At the AM05 level, N substituting for O (next to 1 Si) in SnSiO4 in Cmmm (under +0.8% of biaxial strain in the (001) plane ({001} on the underlying tetragonal axes), 1 in 16) shows a net spin magnetic moment per cell of 1 μB and a largest single-site spin moment (m_max) of 0.620 μB.
According to PBE+D3(BJ), monoclinic TaZrTe₃S in Pm has a heat of formation of -0.76 eV/atom.
At the r2SCAN level, a Cl dopant on a S site (Cl(S)) in antifluorite K₂S (on 1 of 8 sublattice sites) shows a lattice constant a of 7.481 Å, a mean dopant–neighbour distance over the 8 closest atoms of 3.375 Å and a ΔV_atom/V_atom of 2.964 %.
At the LDA level, monoclinic CuCrOS in Pm shows a largest single-site spin moment (m_max) of 2.608 μB.